DFT results

When CO$_{2}$ (carbon dioxide) in #136 is calculated with HSE06+D3 (remark: doubtful: two programs disagree under rVV10), the lattice parameter along the a axis is 4.344 Å.
We ran r2SCAN on Sn$_{4}$Cu$_{3}$Au in #164 (+1% uniaxial strain parallel to [11$\bar{2}$0]) and found that its lattice parameter along the a axis is 4.187 Å, its cell length c is 10.29 Å, its theoretical density is 9.089 g/cm^3, its avg. NN distance r$_{NN}$ is 2.619 Å, its shortest Sn–neighbor distance in the first coordination shell is 2.701 Å and its longest Sn–neighbour distance in the first coordination sphere is 2.842 Å.
We ran HSE06 on Sr6TeS4Se in C2/m (at 1 GPa) and found that its lattice parameter along the a axis is 7.543 Å, its b is 13.05 Å, its cell length c is 7.539 Å, its theoretical density is 4.092 g/cm^3, its avg. NN distance r$_{NN}$ is 2.994 Å and its shortest S–neighbor distance in the first coordination shell is 2.957 Å.
When Pd$_{3}$Ba$_{2}$O$_{5}$ in #65 is calculated with r2SCAN, the lattice parameter along the a axis is 4.083 Å, the b is 20.66 Å, the cell length c is 3.795 Å, the theoretical density is 6.991 g/cm^3, the avg. NN distance r$_{NN}$ is 2.177 Å and the shortest O–neighbor distance in the first coordination shell is 2.017 Å.
When β-tin monosulfide (+1.6% uniaxial strain parallel to [010]) is calculated with r2SCAN+rVV10, the lattice parameter along the a axis is 4.059 Å, the b is 11.75 Å, the cell length c is 4.063 Å, the theoretical density is 5.170 g/cm^3, the avg. NN distance r$_{NN}$ is 2.580 Å and the shortest Sn–neighbor distance in the first coordination shell is 2.580 Å. Experimentally, unstrained SnS (herzenbergite, Pnma) has a density of 5.22 g/cm³.
When Ge$_{3}$Si$_{6}$C$_{5}$ in #160 (at a pressure of 1 GPa) is calculated with r2SCAN+rVV10, the lattice parameter along the a axis is 2.907 Å, the cell length c is 74.01 Å, the theoretical density is 4.105 g/cm^3, the avg. NN distance r$_{NN}$ is 1.980 Å, the shortest C–neighbor distance in the first coordination shell is 1.510 Å and the longest C–neighbour distance in the first coordination sphere is 1.931 Å.
We ran r2SCAN on InTa$_{4}$C$_{2}$As in #187 and found that its lattice parameter along the a axis is 3.250 Å, its cell length c is 13.04 Å, its theoretical density is 13.05 g/cm^3 and its avg. NN distance r$_{NN}$ is 2.354 Å.
When Lu$_{2}$Hf$_{2}$O$_{7}$ (lutetium hafnate) in #12 is calculated with r2SCAN, the lattice parameter along the a axis is 6.794 Å, the b is 9.331 Å, the cell length c is 5.502 Å, the theoretical density is 7.919 g/cm^3, the avg. NN distance r$_{NN}$ is 1.999 Å and the conventional-cell β is 100.0 deg. In experiments on Lu2Hf2O7 (disordered fluorite, Fm-3m), the density is 9.4 g/cm³ (approximate value).
We ran HSE06 on GaSe$_{2}$ in #1 (+1.6% uniaxial strain parallel to [100]) and found that its lattice parameter along the a axis is 3.948 Å, its b is 6.336 Å, its cell length c is 7.205 Å, its theoretical density is 4.661 g/cm^3, its avg. NN distance r$_{NN}$ is 2.368 Å and its shortest Se–neighbor distance in the first coordination shell is 2.326 Å.
When MnMg$_{4}$STe$_{4}$ in #82 is calculated with r2SCAN, the lattice parameter along the a axis is 9.902 Å, the cell length c is 6.278 Å, the theoretical density is 3.748 g/cm^3 and the avg. NN distance r$_{NN}$ is 2.606 Å.
We ran r2SCAN on GaNi$_{2}$Mg in #225 and found that its lattice parameter along the a axis is 5.850 Å, its theoretical density is 7.013 g/cm^3 and its avg. NN distance r$_{NN}$ is 2.533 Å.
We ran r2SCAN on Pd$_{2}$CoTi$_{2}$Si$_{4}$ in #164 and found that its lattice parameter along the a axis is 4.025 Å, its cell length c is 9.884 Å, its theoretical density is 5.746 g/cm^3, its avg. NN distance r$_{NN}$ is 2.413 Å, its shortest Ti–neighbor distance in the first coordination shell is 2.343 Å and its longest Ti–neighbour distance in the first coordination sphere is 2.518 Å.